bare AlN(10-10), N atom (in C6H18N3Ti; bonded to 2 C and Ti) of the adsorbed product of the step Ti(NMe2)4 → Ti(NMe2)3* + NMe2*, coverage 1.08 per nm² by r2SCAN on r2SCAN+rVV10 geometries (remark: the product may have lower forms) -> Bader effective charge of nitrogen in the ground state -1.22 e, Bader charge of N with the core hole (hole charge included) -1.19 e, increase in the adsorbate's Bader electron population with the core hole (an overestimate of the charge transfer) 0.33
bare β-Si3N4(10-10), surface N atom (bonded to 3 Si, and to Al of the adsorbate; 0.1 Å below the adsorbate-free surface's top heavy atom) beside reacted AlMe3 (split into CH3Al (on N) and 2 × CH3 (on Si)), coverage 0.76 per nm² by r2SCAN on r2SCAN+rVV10 geometries (remark: other products may be lower) -> Bader effective charge of nitrogen in the ground state -2.34 e, Bader charge of N with the core hole (hole charge included) -1.75 e